- Co7P4 (No. 187), neutral Co-on-P antisite (CoP) (9-fold site), 33 atoms/cell: PBEsol+DMFT largest lasting magnetic moment of any d shell in the paramagnetic regime 1.474 Bohr magnetons, largest instantaneous d-shell magnetic moment 1.869 Bohr magnetons
- NbW2Ge2Si4 (No. 42): DFT-HSE06 density of states within about 0.4 eV of the Fermi energy 0.181 states/eV per atom
- LaO2 (Immm), Gd substituting for La, 1 in 10: DFT-PBEsol a 3.687 Å, unit cell dimension b 4.370 Å, length of lattice vector c 11.83 Å, ⟨dNN⟩ (dopant site, 8-fold coordination) 2.431 Å, ΔV_atom/V_atom -1.349 %
- tetratantalum hafnium pentacarbide(100) surface (No. 87), film thickness 10.6 Å: DFT-HSE06 density of states within about 0.2 eV of the Fermi energy 0.263 states/eV per atom
- CaCuAl (No. 139): DFT-PBEsol cell volume per atom 21 Å^3/atom
- In3GaAl4As8 (No. 8), neutral Ga-on-As antisite (GaAs) (site 2 of 8), 32 atoms/cell: DFT-HSE06 (remark: doubtful) total spin magnetic moment of the cell 0.500 Bohr magnetons, highest spin magnetic moment among all atomic sites 0.088 Bohr magnetons
- Co6ZrSi4 (No. 187), neutral interstitial H (H(i)), 33 atoms/cell: DFT-PBEsol density of states within about 0.4 eV of the Fermi energy 0.634 states/eV per atom
- Mg4Pt2Ga3, (100) film, about 14 Å thick (on the ordered crystal's own axes), with Li for the outermost Mg: DFT-PBEsol WF 3.1 eV
- Sc3Pt2Ag3 (No. 189): MACE-MPA-0 (machine-learned potential) compression modulus 80 GPa
- Fe2CoPd9 (No. 123), Au on the Pd site (AuPd) (site 1 of 4), site fraction 1/36: DFT-r2SCAN (remark: doubtful) energy of substitution 0.1 eV
- Ti4InBiN2 (P-6m2), (11-20) surface, 8.0 Å film: DFT-r2SCAN density of states within about 0.2 eV of the Fermi energy 0.614 states/eV per atom
- NbMo2SiC4 (No. 156), As on the C site (AsC) (next to 3 Nb and 1 Si), site fraction 1/16: DFT-r2SCAN a 3.214 Å, length of lattice vector c 11.45 Å, ⟨dNN⟩ (dopant site, 4-fold coordination) 2.435 Å, ΔV_atom/V_atom 2.119 %
- AgNCO (No. 11), Br on the O site (BrO), site fraction 1/8: DD-r2SCANH theoretical maximum bandgap in the neighbourhood of the Fermi energy 2.686 eV, theoretical energy of the lowest unoccupied state relative to the highest occupied state 1.277 eV, total spin magnetic moment of the cell 0.998 Bohr magnetons, highest spin magnetic moment among all atomic sites 0.272 Bohr magnetons
- Fe6Co (No. 166): PET-OMat-S (machine-learned potential) shear modulus (VRH average) 85.82 GPa, Hill Young's modulus EH 216.5 GPa, elastic modulus C11 278.9 GPa, elastic modulus C12 95.50 GPa, elastic modulus C13 79.14 GPa, elastic modulus C33 293.6 GPa
- V4InAlC2 (No. 187), neutral In-on-Al antisite (In(Al)), 32-site supercell, all Δμ = 0 relative to the elemental phases: DFT-HSE06 (remark: doubtful: it includes the strain energy of another functional's geometry) ΔEf 0.7 eV
- Ca2Pt3Zn (No. 166), neutral Pt vacancy defect (VPt), 24-site supercell, all Δμ = 0 relative to the elemental phases: DFT-HSE06 (remark: doubtful: it includes the strain energy of another functional's geometry) ΔEf 2.7 eV
- YSc4CuS8 (No. 160), neutral Sc vacancy defect (VSc) (6-fold site), 28 atoms/cell: DFT-r2SCAN mean outward relaxation of the nearest neighbours around the defect 0.085 Å, largest host-atom relaxation distance 0.581 Å
- Ti3Sn (Pm-3m), Sb substituting for Sn, 1 in 8: DFT-HSE06 density of states within about 0.4 eV of the Fermi energy 0.899 states/eV per atom
- Ca8AuBi5 (No. 82), neutral Ca vacancy defect (VCa) (site 1 of 2), 28 atoms/cell: DFT-r2SCAN theoretical maximum bandgap in the neighbourhood of the Fermi energy 0.216 eV, theoretical energy of the lowest unoccupied state relative to the highest occupied state 0.000 eV
- Ba2ZrTiO6 (No. 99), neutral interstitial Zr (Zr(i)), 30 atoms/cell: DFT-r2SCAN largest host-atom relaxation distance 0.604 Å
- CaCr2HfO6 (No. 146), neutral Ca vacancy defect (VCa), 40 atoms/cell: DFT-r2SCAN mean outward relaxation of the nearest neighbours around the defect 0.095 Å, largest host-atom relaxation distance 0.148 Å
- NaLiZnTe2 (No. 156): DFT-HSE06 compression modulus 26 GPa
- PtAgBi2O6 (No. 146): DFT-PBEsol a 5.755 Å, length of lattice vector c 15.13 Å
- BeCdHgTe3 (No. 8): WC electron effective mass 0.07 m_e